First-principles data

| Crystal | Space group | Case | Method | Result |
|---|---|---|---|---|
| CaIrCu intermetallic | Imma | (101) face | r2SCAN meta-GGA | H2O adsorption energy (r2SCAN) -0.93 eV; NH3 adsorption energy (r2SCAN) -0.82 eV; r2SCAN adsorption energy difference (H2O minus NH3) -0.104 eV |
| Sm2RuIr3 | P63/mmc | - | r2SCAN meta-GGA | H2O adsorption energy (r2SCAN) -0.99 eV; NH3 adsorption energy (r2SCAN) -0.98 eV; r2SCAN adsorption energy difference (H2O minus NH3) -0.012 eV |
| Sc5Ir4Ag intermetallic | P4/mmm | (001) face | r2SCAN meta-GGA | H2O adsorption energy (r2SCAN) -1.02 eV; NH3 adsorption energy (r2SCAN) -0.99 eV; r2SCAN adsorption energy difference (H2O minus NH3) -0.028 eV |
| manganese cobalt phosphide MnCoP | Pnma | (210) face, slab: large | r2SCAN meta-GGA | H2O adsorption energy (r2SCAN) -0.41 eV |
| molybdenum aluminum silicide Mo2AlSi3 | P4mm | (001) face | r2SCAN meta-GGA | H2O adsorption energy (r2SCAN) -0.65 eV; NH3 adsorption energy (r2SCAN) -0.92 eV; r2SCAN adsorption energy difference (H2O minus NH3) 0.269 eV |
| B2 ScCu | Pm-3m | (110) surface | r2SCAN meta-GGA | H2O adsorption energy (r2SCAN) -1.08 eV; NH3 adsorption energy (r2SCAN) -1.08 eV; r2SCAN adsorption energy difference (H2O minus NH3) 0.004 eV |
| iridium vanadium oxide IrV3O9 | C2/c | (110) face | r2SCAN meta-GGA | H2O adsorption energy (r2SCAN) -1.86 eV; NH3 adsorption energy (r2SCAN) -2.61 eV; r2SCAN adsorption energy difference (H2O minus NH3) 0.75 eV |
| Pd4Cu5Ge | P-1 | - | r2SCAN meta-GGA | H2O adsorption energy (r2SCAN) -0.41 eV; NH3 adsorption energy (r2SCAN) -0.74 eV; r2SCAN adsorption energy difference (H2O minus NH3) 0.333 eV |
| ThCo2Ni3 | Cmmm | (010) surface | r2SCAN meta-GGA | H2O adsorption energy (r2SCAN) -0.87 eV |
| (11-20)-oriented ZnAlSbTe surface | R3m | - | r2SCAN meta-GGA | H2O adsorption energy (r2SCAN) -1.10 eV |
| potassium gadolinium copper oxide KGdCuO3 | C2/m | (001) face | r2SCAN meta-GGA | H2O adsorption energy (r2SCAN) -1.20 eV |
| Y2Cu17 intermetallic | R-3m | (11-20) face | r2SCAN meta-GGA | H2O adsorption energy (r2SCAN) -1.02 eV; NH3 adsorption energy (r2SCAN) -1.13 eV; r2SCAN adsorption energy difference (H2O minus NH3) 0.103 eV |
| ZrMoAl intermetallic | Amm2 | (100) face | r2SCAN meta-GGA | H2O adsorption energy (r2SCAN) -0.99 eV; NH3 adsorption energy (r2SCAN) -1.24 eV; r2SCAN adsorption energy difference (H2O minus NH3) 0.244 eV |
| bismuth nickel oxide BiNi4O8 | R-3m | (0001) face | r2SCAN meta-GGA | H2O adsorption energy (r2SCAN) -0.92 eV; NH3 adsorption energy (r2SCAN) -0.86 eV; r2SCAN adsorption energy difference (H2O minus NH3) -0.058 eV |